Simulation summary

According to r²SCAN shifted to the HSE06 gap, BaSi4O9 (space group P-6c2) has a refractive index perpendicular to the c axis at 589 nm of 1.65 and an index of refraction along c at a wavelength of 589 nm of 1.64.
At the r²SCAN+rVV10 shifted to the HSE06 gap level, Br6NpRb (space group C2/m, no. 12) shows a refractive index at 589 nm approximately along c* of 2.32, a 589 nm refractive index along an indicatrix axis inclined at 4° to a of 2.42 and a refractive index along the b axis at 589 nm of 2.43.
According to r²SCAN+rVV10 shifted to the HSE06 gap, C20H22CuO4 (space group P-1) has a refractive index at 589 nm in a direction 46° from the b axis of 1.54, a n at 589 nm along the indicatrix axis 21° from the crystallographic c axis of 1.90 and a 589 nm refractive index along an indicatrix axis inclined at 34° to a of 2.17.
According to r²SCAN+rVV10 shifted to the HSE06 gap, Tl3CePm2S6 (space group C2/m) has an a-axis refractive index at 589 nm of 2.46, a refractive index along the b axis at 589 nm of 2.46 and an index of refraction at 589 nm for light polarized perpendicular to the ab-plane of 2.48.
At the r²SCAN shifted to the HSE06 gap level, YBS3 (space group P21/c) shows a refractive index along the b axis at 589 nm of 2.56, a n (λ = 589 nm, E nearly ⊥ bc) of 2.58 and a n at 589 nm along the indicatrix axis 8° from the crystallographic c axis of 2.69.
At the r²SCAN shifted to the HSE06 gap level, N2O11Zr7 (space group P1, no. 1) shows a refractive index at 589 nm in a direction 48° from the b axis of 2.32, a n at 589 nm along the indicatrix axis 25° from the crystallographic c axis of 2.32 and a 589 nm refractive index along an indicatrix axis inclined at 31° to a of 2.34.
According to r²SCAN+U shifted to the HSE06 gap, NiO9P2Sb (space group Pnma, no. 62) has an a-axis refractive index at 589 nm of 2.20, a refractive index along the b axis at 589 nm of 2.04 and an index of refraction along c at a wavelength of 589 nm of 1.81.
At the r²SCAN+U shifted to the HSE06 gap level, AsCa2FeO6 (space group P4mm, no. 99) shows a refractive index perpendicular to the c axis at 589 nm of 1.98 and an index of refraction along c at a wavelength of 589 nm of 1.97.
According to r²SCAN shifted to the HSE06 gap, BeO3RbSc (space group P2_1/m, no. 11) has a 589 nm refractive index along an indicatrix axis inclined at 24° to a of 1.71, a n at 589 nm along the indicatrix axis 46° from the crystallographic c axis of 1.79 and a refractive index along the b axis at 589 nm of 1.80.
According to r²SCAN+U+rVV10 shifted to the HSE06 gap, Cl6RbTl2V (space group R-3, no. 148) has a refractive index perpendicular to the c axis at 589 nm of 1.89 and an index of refraction along c at a wavelength of 589 nm of 1.91.
At the r²SCAN shifted to the HSE06 gap level, CsH4LiN2 (space group P6_222, no. 180) shows a refractive index perpendicular to the c axis at 589 nm of 1.70 and an index of refraction along c at a wavelength of 589 nm of 1.73.
According to r²SCAN shifted to the HSE06 gap, La2Mo2O9 (space group P1) has a refractive index at 589 nm in a direction 18° from the b axis of 2.13, a n at 589 nm along the indicatrix axis 23° from the crystallographic c axis of 2.22 and a 589 nm refractive index along an indicatrix axis inclined at 23° to a of 2.24.
According to r²SCAN shifted to the HSE06 gap, SrCu2Se2 (space group Pnma) has an a-axis refractive index at 589 nm of 3.23, a refractive index along the b axis at 589 nm of 2.93 and an index of refraction along c at a wavelength of 589 nm of 3.34.
According to r²SCAN+U shifted to the HSE06 gap, FeO7P2Pb (space group P2_1/c, no. 14) has a refractive index along the b axis at 589 nm of 1.82, a refractive index at 589 nm approximately along c* of 1.83 and a 589 nm refractive index along an indicatrix axis inclined at 8° to a of 1.84.
At the r²SCAN+rVV10 shifted to the HSE06 gap level, C12H9FOS2 (space group P2_1, no. 4) shows a 589 nm refractive index along an indicatrix axis inclined at 35° to a of 1.84, a refractive index along the b axis at 589 nm of 1.88 and a n at 589 nm along the indicatrix axis 28° from the crystallographic c axis of 2.19.
According to r²SCAN shifted to the HSE06 gap, F3NbO2Rb2 (space group Pnma, no. 62) has an a-axis refractive index at 589 nm of 1.64, a refractive index along the b axis at 589 nm of 1.70 and an index of refraction along c at a wavelength of 589 nm of 1.74.
According to r²SCAN+rVV10 shifted to the HSE06 gap, Hg(SeH)Br (space group Cm) has a n at 589 nm along the indicatrix axis 23° from the crystallographic c axis of 2.17, a 589 nm refractive index along an indicatrix axis inclined at 57° to a of 2.66 and a refractive index along the b axis at 589 nm of 3.03.
At the r²SCAN shifted to the HSE06 gap level, Br2Cu3O4Sr2 (space group I4/mmm, no. 139) shows a refractive index perpendicular to the c axis at 589 nm of 2.22 and an index of refraction along c at a wavelength of 589 nm of 1.78.
At the r²SCAN+rVV10 shifted to the HSE06 gap level, NaCu2VSe4 (space group P-42m) shows a refractive index perpendicular to the c axis at 589 nm of 3.08 and an index of refraction along c at a wavelength of 589 nm of 2.54.
According to r²SCAN shifted to the HSE06 gap, AlCrS3 (space group Pnma, no. 62) has an a-axis refractive index at 589 nm of 2.50, a refractive index along the b axis at 589 nm of 2.64 and an index of refraction along c at a wavelength of 589 nm of 2.52.
According to r²SCAN shifted to the HSE06 gap, Ca2CuZn2P3 (space group P63/mmc) has a refractive index perpendicular to the c axis at 589 nm of 3.63 and an index of refraction along c at a wavelength of 589 nm of 3.45.
According to r²SCAN shifted to the HSE06 gap, BiGaO5Sn (space group C2/c, no. 15) has a 589 nm refractive index along an indicatrix axis inclined at 29° to a of 2.16, a n at 589 nm along the indicatrix axis 52° from the crystallographic c axis of 2.22 and a refractive index along the b axis at 589 nm of 2.23.
At the r²SCAN+rVV10 shifted to the HSE06 gap level, AgTaO(SeO3)2 (space group Cmcm) shows an a-axis refractive index at 589 nm of 1.97, a refractive index along the b axis at 589 nm of 2.15 and an index of refraction along c at a wavelength of 589 nm of 2.19.
According to r²SCAN+rVV10 shifted to the HSE06 gap, MnSe6Ti2Tl2 (space group C2/m, no. 12) has a 589 nm refractive index along an indicatrix axis inclined at 40° to a of 3.15, a refractive index along the b axis at 589 nm of 3.32 and a n at 589 nm along the indicatrix axis 25° from the crystallographic c axis of 3.29.